Computed values

Q: What does PET-OMat-S (machine-learned potential) give for a neutral Al vacancy (14-fold site) in Ru2NiCuAl2 (space group P4mm) (24-atom cell, from the pure elements)?
A: The formation energy is 3.8 eV.